Calculated properties

HSE06-D3(BJ)//r²SCAN+rVV10 with a ωB97M-V cluster correction run on α-cristobalite SiO₂(101) with a single-silanol surface concentration of 4.9 × 10¹⁴ cm⁻², reaction O-Ti(OMe)3* + H2O → O-Ti(OH)(OMe)2* + MeOH (co-reactant's ligand exchange; following O-H* + Ti(OMe)4 → O-Ti(OMe)3* + MeOH; the grafted Ti is bonded to one O and one OH of the surface), 1.63 nm² cell (remark: r2SCAN+rVV10 missed its lab check on barriers) finished: ΔE‡ relative to the adsorbed reactants = 0.47 eV, ETS relative to the separated reactants = -0.27 eV, ΔE‡_rev (adsorbed products → TS) = 0.32 eV, overall energy barrier including desorption (largest rise from any state to a subsequent one) = 0.86 eV
r²SCAN+rVV10 run on Ge(001)-(2×1):H surface, apart from the reacting sites, reaction SnCl3* + H* → SnCl2* + HCl(g) (elimination from an adsorbed fragment; the group's Cl leaves with the other site's H) at the two atoms of one dimer (Ge-SnCl3 and Ge-H), 2.56 nm² cell (remark: not checked against measurements; no saddle was found; the path's product lies well above the lowest; the surface rearranged as it relaxed) finished: forward reaction barrier, Ea,fwd = 2.28 eV